Computed values

formula  symmetry  case  functional  remark  defect formation enthalpy ΔH_f [eV]
Y₂Hf₂N₃  #12  V_{N}⁰ defect (next to 3 Hf and 3 Y), 35-atom cell, μ_i = μ_i(pure element)  GGA-PBEsol  -  4.48
RhBi₄  #12  Nᵢ⁰ defect, 30-atom supercell, Rh-rich conditions  HSE  doubtful: it includes the strain energy of another functional's geometry  2.42
PbCd₂Hg₂Se₅  #1  V_{Se}⁰ defect (next to 1 Cd, 1 Hg and 2 Pb), 30-atom cell, μ_i = μ_i(pure element)  HSE  doubtful: it includes the strain energy of another functional's geometry  1.10
MgIrP  #157  Oᵢ⁰ defect, 27-atom cell, μ_i = μ_i(pure element)  MACE-MPA-0 (machine-learned potential)  -  -0.12
Al₈PAs₅Sb₂  #6  Alᵢ⁰ defect, 48-atom cell, μ_i = μ_i(pure element)  GGA-PBEsol  doubtful  2.43
In₂Ga₂STe₃  #160  V_{Te}⁰ defect (next to 6 In), 32-atom cell, μ_i = μ_i(pure element)  GGA-PBEsol  doubtful  1.32
Li3IrO4  P-1  neutral O vacancy (next to 2 Ir and 4 Li), 32-atom cell, from the pure elements  r²SCAN  -  3.24
YNi₃Si₃  #139  V_{Si}⁰ defect (4-fold site), 28-atom cell, μ_i = μ_i(pure element)  MACE-MPA-0 (machine-learned potential)  -  2.13
MoSTe  P3m1  neutral Mo-on-Te antisite (site 1 of 3), 36-atom cell, from the pure elements  SevenNet-l3i5 (machine-learned potential)  doubtful: it includes the strain energy of another functional's geometry  2.26
Fe₉O₁₀  #2  V_{O}⁰ defect (site 4 of 5), 38-atom supercell, Fe-rich conditions  r²SCAN  not the ground state  0.71
MgSe₂  #58  Mgᵢ⁰ defect, 24-atom supercell, Se-rich conditions  optB88-vdW  doubtful: it includes the strain energy of another functional's geometry  2.55
BaTe  Pm-3m  neutral Te interstitial, 32-atom cell, Ba-rich  GGA-PBEsol  -  4.30
AlPO4  Cmcm  neutral O vacancy (3-fold site), 48-atom cell, from the pure elements  r²SCAN  -  5.78
Sc3ZnO  Pm-3m  neutral Sc vacancy, 40-atom cell, from the pure elements  GGA-PBEsol  -  1.97
ordered In₀.₇₅Al₀.₂₅Sb  #156  V_{Sb}⁰ defect (site 4 of 4), 32-atom cell, μ_i = μ_i(pure element)  PET-OMat-S (machine-learned potential)  -  2.24
In₇As₅Sb₂  #71  V_{Sb}⁰ defect, 28-atom cell, μ_i = μ_i(pure element)  HSE  doubtful: it includes the strain energy of another functional's geometry  -0.14